Within MACE-MPA-0 (machine-learned potential), MgZnSSe [P3m1] (+1.2% biaxial strain in the (0001) plane) is found to have an energy relative to the unstrained cell of 2.179 meV/atom and a mean in-plane stress, positive in tension of 1.221 GPa.

MnTe (manganese telluride) [Cmcm] (+1.5% biaxial strain in the (001) plane) was studied in CHGNet 0.3.0 (machine-learned potential) (remark: doubtful), where its energy relative to the unstrained cell equals 2.707 meV/atom and its mean in-plane stress, positive in tension equals 1.318 GPa.

A two-dimensional crystal of NbMoTe4 (+0.5% biaxial strain in its plane) was studied in PET-MAD-S 1.6 (machine-learned potential), where its energy relative to the unstrained cell equals 0.462 meV/atom and its mean in-plane stress, positive in tension equals 0.381 N/m.

Within PET-OMAD-S+D3(BJ) (machine-learned potential), In2GaAlO6 [Cm] (+0.8% uniaxial strain along [010]) is found to have an energy relative to the unstrained cell of 0.431 meV/atom and a uniaxial stress, positive in tension of 1.512 GPa.